Simulation summary

Q: What does SCAN give for Li<sub>2</sub>BeSi (F-43m, cubic)?
A: The hole mass (harmonic mean over directions) is 0.125 m_e.

Q: What does hybrid DFT (HSE06) give for AgIn (Pmma, orthorhombic)?
A: The calculated band gap is 0.0 eV.

Q: What does DFT (PBEsol) give for tetragonal barium tungstate?
A: The volume is 16 Å³/atom.

Task: estimate the DFT (LDA) result for Ba<sub>2</sub>ScTiO<sub>6</sub> (Fm-3m, cubic) (at the lattice parameters of Ba<sub>2</sub>ScSnO<sub>6</sub>).
Answer: density of states within about 0.2 eV of the Fermi level 0.686 states/eV per atom

Q: What does DFT (PBEsol) give for Pd<sub>3</sub>Co<sub>2</sub>CuIn<sub>6</sub> (R-3, rhombohedral)?
A: The bulk modulus is 106 GPa.

Q: What does hybrid DFT (HSE06) give for CaSc<sub>3</sub>N (Pm-3m, cubic)?
A: The lowest optical phonon at the zone centre (negative if imaginary) is 156.5 cm⁻¹.

Task: estimate the B3PW91 result for ordered GaAs<sub>0.25</sub>Sb<sub>0.75</sub> (I-42m, tetragonal).
Answer: volume 27 Å³/atom

Task: estimate the PET-OMat-S (machine-learned potential) result for L12 PtNi<sub>3</sub> ((110) plane strained biaxially by +2%, remaining dimensions unchanged) (remark: without LO-TO splitting).
Answer: highest zone-center phonon 235 cm-1

Task: estimate the MS0 result for W<sub>3</sub>NbC<sub>2</sub>Si<sub>2</sub> (P3m1, trigonal).
Answer: formation energy 0.1 eV/atom

Q: What does DFT (r2SCAN) give for MgZrCo (Cmcm, orthorhombic) (under 9 GPa)?
A: The lowest optical phonon at the zone centre (negative if imaginary) is 102.2 cm⁻¹.

Task: estimate the hybrid DFT (HSE06) result for Nb<sub>3</sub>W<sub>5</sub> (Im-3m, cubic).
Answer: formation energy -0.1 eV/atom

Task: estimate the DFT (PBEsol) result for GeP2 (Pa-3).
Answer: calculated band gap 0.0 eV

Q: What does DFT (r2SCAN) give for GaAlSe<sub>3</sub> (R32, rhombohedral)?
A: The elastic constant C13 is 43.03 GPa, the elastic constant C33 is 144.1 GPa, the elastic constant C44 is 24.86 GPa, the Poisson's ratio (Hill average) is 0.316, the longitudinal speed of sound in a polycrystal is 4.843 km/s and the transverse speed of sound in a polycrystal is 2.510 km/s.

Task: estimate the HISS result for ScNbMoGa (P4mm, tetragonal).
Answer: bulk modulus 140 GPa

Q: What does rMS-RPBEl give for CaFeCoP<sub>2</sub> (I-4m2, tetragonal) (at the lattice parameters of BaFeCoP<sub>2</sub>)?
A: The calculated band gap is 0.0 eV.

Task: estimate the BEEF-vdW result for Cd₆SSeTe₄ (P3m1) (remark: doubtful: it includes the strain energy of another functional's geometry).
Answer: formation energy -0.5 eV/atom